Computed values

PBEsol gives InAsSSe2 (P3m1) (remark: doubtful: it includes the strain energy of another functional's geometry) an energy of formation of -0.3 eV/atom.
PBEsol predicts that Mn₂CoPt₂Fe₃ (#38) has a density of states within about 0.2 eV of the Fermi level of 0.780 states/eV per atom, a spin polarisation near the Fermi level of -32.27 % and a largest spin moment on one atom of 3.295 μB.
r2SCAN+D3(BJ) gives CClN (#107) an energy of formation of 0.3 eV/atom.
PET-OMat-S+D3(BJ) (machine-learned potential) predicts that C₆H₆N₂O₂ (#33) (at p = 4 GPa) has a lowest optical phonon at the zone centre (negative if imaginary) of 42.55 cm⁻¹.
LDA predicts that Cu6CoNi (P-6m2) has a density of states within about 0.2 eV of the Fermi level of 0.602 states/eV per atom and a largest spin moment on one atom of 1.512 μB.
r²SCAN gives AmP (#225) a net moment of 3.0 μB/atom.
vdW-DF3-opt2 predicts that KAgGe₂H₆ (#6) (remark: doubtful: it relaxed to a cell whose proportions differ from the given one's by over 8%) has a mean electron mass of 0.79 m_e.
HSE06 predicts that Ca2Mg2SiGe (Pmn21) has a density of 2.756 g/cm³ and a mean distance to the nearest neighbour of 2.864 Å.
SOGGA11 gives Mn4CoAl5 (P4/mmm) a reflectance at 589 nm of 50.64 %, a refractive index at 589 nm of 2.470, an extinction coefficient at 589 nm of 2.824, a refractive index at 193 nm of 1.885 and an extinction coefficient at 193 nm of 2.703.
r2SCAN+D4 gives C₅H₅ClIN (#11) (remark: doubtful) a mean electron mass of 2.82 m_e.
PBEsol gives ZrTiGeSi₃ (#5) (+1.2% [001] uniaxial strain) a density of states within about 0.2 eV of the Fermi level of 0.361 states/eV per atom, an energy relative to the unstrained cell of 1.809 meV/atom and a uniaxial stress, positive in tension of 3.337 GPa.
MACE-MPA-0 (machine-learned potential) gives In₂AlAsSb₂ (#22) (ε = +3% along [001], all other strain components zero) an energy relative to the unstrained cell of 5.554 meV/atom and a uniaxial stress, positive in tension of 2.250 GPa.
HSE06 predicts that Pb₃CdSeTe₃ (#8) ((001) in-plane biaxial strain of +3%) has a calculated band gap of 1.1 eV.
HSE06 predicts that Ti₈FeCo₃In₄ (#1) (at p = 8 GPa) has a calculated band gap of 0.0 eV.
PBEsol predicts that Ta₂Ir₅RuGe₄ (#139) (remark: without LO-TO splitting) has a top optical phonon of 256 cm-1.
PBEsol predicts that Ta₂TiSiC₄ (#156) (P3m1-ordered, unlike-pair fraction 40%) has a volume of 13 Å³/atom.